{"formula": "Mg2Ag3F7", "sg": "I4/mmm", "xc": "DFT-r2SCAN", "frequency of the highest polar LO mode [cm-1]": 600}
{"formula": "GaBaSb", "sg": "P3m1", "xc": "r²SCAN and r²SCAN+rVV10", "frequency of the highest polar LO mode [cm-1]": 174}
{"formula": "SnBa4Te5", "sg": "I4", "xc": "r²SCAN and r²SCAN+rVV10", "frequency of the highest polar LO mode [cm-1]": 145}
{"formula": "In2MnF8", "sg": "C2/m", "xc": "r²SCAN+U and HSE06", "frequency of the highest polar LO mode [cm-1]": 637}
{"formula": "α′-AlH3", "xc": "DFT-r2SCAN", "frequency of the highest polar LO mode [cm-1]": 1994}
{"formula": "AgSbS3", "sg": "R-3", "xc": "r²SCAN and r²SCAN+rVV10", "frequency of the highest polar LO mode [cm-1]": 336}
{"formula": "ScCuSrSe3", "sg": "Cmcm", "xc": "DFT-r2SCAN", "frequency of the highest polar LO mode [cm-1]": 270}
{"formula": "K2UBr5", "sg": "Pnma", "xc": "r²SCAN+U and PBEsol+U", "frequency of the highest polar LO mode [cm-1]": 165}
{"formula": "Al2O3", "sg": "Pbcn", "xc": "DFT-r2SCAN", "frequency of the highest polar LO mode [cm-1]": 901}
{"formula": "Cs3Sb2Br9", "sg": "P-3m1", "xc": "r²SCAN and r²SCAN+rVV10", "frequency of the highest polar LO mode [cm-1]": 206}
{"formula": "MoBa3O6", "sg": "C2/m", "xc": "DFT-r2SCAN", "frequency of the highest polar LO mode [cm-1]": 675}
{"formula": "BiLa3O3", "sg": "C2/m", "xc": "DFT-r2SCAN", "frequency of the highest polar LO mode [cm-1]": 509}
{"formula": "MoTmO4F", "sg": "P2_1/c", "xc": "DFT-r2SCAN", "frequency of the highest polar LO mode [cm-1]": 998}
{"formula": "chalcopyrite BeSiN2", "xc": "DFT-r2SCAN", "frequency of the highest polar LO mode [cm-1]": 1101}
{"formula": "Ba2TaMoO6", "sg": "Fm-3m", "xc": "r²SCAN+U and HSE06", "frequency of the highest polar LO mode [cm-1]": 700}
{"formula": "Ca2Sr2As2O", "sg": "I4/mmm", "xc": "r²SCAN and r²SCAN+rVV10", "frequency of the highest polar LO mode [cm-1]": 431}
{"formula": "VBaTeO6", "sg": "P-31c", "xc": "r²SCAN and HSE06", "frequency of the highest polar LO mode [cm-1]": 723}
{"formula": "ordered AlSb0.5As0.5", "sg": "P-4m2", "xc": "r²SCAN and r²SCAN+rVV10", "frequency of the highest polar LO mode [cm-1]": 365}
{"formula": "LaErO3", "sg": "Pnma", "xc": "DFT-r2SCAN", "frequency of the highest polar LO mode [cm-1]": 603}
{"formula": "Zn2MgBaF8", "sg": "P-1", "xc": "DFT-r2SCAN", "frequency of the highest polar LO mode [cm-1]": 554}
{"formula": "Al2Rb2Si3O10", "sg": "Fdd2", "xc": "DFT-r2SCAN", "frequency of the highest polar LO mode [cm-1]": 1135}
{"formula": "CuLa4LiO8", "sg": "Cmmm", "xc": "DFT-r2SCAN", "frequency of the highest polar LO mode [cm-1]": 733}
{"formula": "GdCuS2", "sg": "P21/c", "xc": "r²SCAN and HSE06", "frequency of the highest polar LO mode [cm-1]": 326}
{"formula": "TaBa3As3O", "sg": "Pnma", "xc": "r²SCAN and r²SCAN+rVV10", "frequency of the highest polar LO mode [cm-1]": 696}
{"formula": "Al2Sn2S5", "sg": "Pna21", "xc": "DFT-r2SCAN", "frequency of the highest polar LO mode [cm-1]": 483}
{"formula": "Dy3NTe3", "sg": "P21/c", "xc": "r²SCAN and r²SCAN+rVV10", "frequency of the highest polar LO mode [cm-1]": 586}
{"formula": "LaZnAsO", "sg": "R-3m", "xc": "DFT-r2SCAN", "frequency of the highest polar LO mode [cm-1]": 525}
{"formula": "VAlO3", "sg": "P-1", "xc": "r²SCAN+U and HSE06", "frequency of the highest polar LO mode [cm-1]": 824}
{"formula": "In2SiO5", "sg": "Pnnm", "xc": "DFT-r2SCAN", "frequency of the highest polar LO mode [cm-1]": 970}
{"formula": "orthorhombic perovskite ScLaO3", "xc": "DFT-r2SCAN", "frequency of the highest polar LO mode [cm-1]": 653}
{"formula": "AlScTeO6", "sg": "P-31c", "xc": "DFT-r2SCAN", "frequency of the highest polar LO mode [cm-1]": 799}
{"formula": "stibioclaudetite (SbAsO3)", "xc": "r²SCAN and r²SCAN+rVV10", "frequency of the highest polar LO mode [cm-1]": 811}